DFT results

PBEsol predicts that a sheet of GeSc2Te4 has an average nearest-neighbour interatomic distance of 2.828 Å, a thickness between the outermost atoms of 10.69 Å, a length of lattice vector a of 4.030 Å and a ⟨d⟩ from the Sc site to its 6 NNs of 2.902 Å. PBEsol gives B2CoFe (space group No. 11) (+4.5% uniaxial strain along [001], other dimensions held) an average nearest-neighbour interatomic distance of 1.965 Å, a shortest bond length from Co to its first coordination sphere of 2.118 Å and a longest center-to-vertex distance in the Co coordination polyhedron of 2.161 Å. PBE predicts that LaAgCu (space group P-6m2) (+1.5% shear strain between [1-100] and [11-20]) has an average nearest-neighbour interatomic distance of 2.840 Å, a shortest bond length from Ag to its first coordination sphere of 2.639 Å and a longest center-to-vertex distance in the Ag coordination polyhedron of 2.649 Å. r2SCAN predicts that ζ′-Au5Sn (+1.5% biaxial strain in the (0001) plane, other dimensions held) (remark: doubtful: the k-mesh, or the interpolation on it, may be too coarse) has an average nearest-neighbour interatomic distance of 2.954 Å, a shortest bond length from Sn to its first coordination sphere of 2.999 Å and a longest center-to-vertex distance in the Sn coordination polyhedron of 3.000 Å. LDA gives a 2D form of GeS6TaV (+3% uniaxial strain in its plane, at right angles to a shortest lattice vector) an average nearest-neighbour interatomic distance of 2.360 Å, a thickness between the outermost atoms of 2.763 Å, a shortest bond length from Ge to its first coordination sphere of 2.402 Å, a longest center-to-vertex distance in the Ge coordination polyhedron of 2.460 Å and an in-plane transverse strain of -0.653 %. r2SCAN gives ordered Mg0.25Cd0.75S (space group No. 6) (on the lattice of MgZn3S4) an average nearest-neighbour interatomic distance of 2.387 Å and a ⟨d⟩ from the Cd site to its 4 NNs of 2.458 Å. PBEsol predicts that GeHgO3 (space group No. 155) (-3% biaxial strain in the (0001) plane, other dimensions held) has an average nearest-neighbour interatomic distance of 1.956 Å, a shortest bond length from Hg to its first coordination sphere of 2.147 Å and a longest center-to-vertex distance in the Hg coordination polyhedron of 2.147 Å. PBEsol gives MgCu2-type Ni2Sc (+3.6% shear strain between [110] and [001]) an average nearest-neighbour interatomic distance of 2.517 Å, a shortest bond length from Sc to its first coordination sphere of 2.780 Å and a longest center-to-vertex distance in the Sc coordination polyhedron of 2.974 Å. PBEsol gives O6PbRu2Sr (space group No. 121) (+2% biaxial strain in the (110) plane, other dimensions held) an average nearest-neighbour interatomic distance of 2.111 Å, a shortest bond length from O to its first coordination sphere of 1.980 Å and a longest center-to-vertex distance in the O coordination polyhedron of 2.027 Å. PBE gives GeNiPt2 (space group No. 31) (on the lattice of Pt2GeSi) an average nearest-neighbour interatomic distance of 2.530 Å and a ⟨d⟩ from the Ni site to its 6 NNs of 2.603 Å. PBEsol gives Al2FeLa3O9 (space group No. 123) (-3.6% biaxial strain in the (001) plane, other dimensions held) an average nearest-neighbour interatomic distance of 1.984 Å, a shortest bond length from O to its first coordination sphere of 1.819 Å and a longest center-to-vertex distance in the O coordination polyhedron of 1.928 Å. PBE predicts that vanadium(IV) oxide (space group No. 136) (on the lattice of SnO2) has an average nearest-neighbour interatomic distance of 2.053 Å and a ⟨d⟩ from the V site to its 6 NNs of 2.088 Å.